DFT results

Within DFT (r2SCAN), polar orthorhombic (Pca21) HfO2 with C on 3.12% of the cation sites (stress-free, one quasi-random Hf31CO64 cell, single domain, axis 1 the long one and 3 along the polarization as counted from fluorite) (remark: not checked against measurements) is found to have a piezoelectric constant e33 of -0.97 C/m², a piezoelectric constant e31 of -1.68 C/m², a piezoelectric constant e32 of -1.31 C/m², a piezoelectric constant e15 of -0.28 C/m² and a piezoelectric constant e24 of 0.51 C/m².